Computed values

Calculations on [Ga(C$_2$H$_4$NO$_2$)(OH)(H$_2$O)$_3$]+ in water (octahedral, singlet, ligand bound by 1 amine N and 1 carboxyl O; ligand, in any protonation state: glycinate) with B3LYP-D4/C-PCM with no outer waters yield a bond length from Ga to the ligand's carboxyl O of 1.968 Å, a bond length from Ga to the ligand's amine N of 2.061 Å, a bond length from Ga to hydroxide of 1.856 Å, a shortest bond length from Ga to water of 2.080 Å and a longest bond length from Ga to water of 2.103 Å.

Calculations on aqueous [Ga(C6H4NO2)(H2O)4]²⁺ (octahedral, singlet, ligand bound by 1 carboxyl O and 1 ring N; ligand, in any protonation state: picolinate) with B3LYP-D4/C-PCM with no outer waters yield a bond length from Ga to the ligand's carboxyl O of 1.942 Å, a bond length from Ga to the ligand's ring N of 2.022 Å, a shortest bond length from Ga to water of 2.007 Å and a longest bond length from Ga to water of 2.048 Å.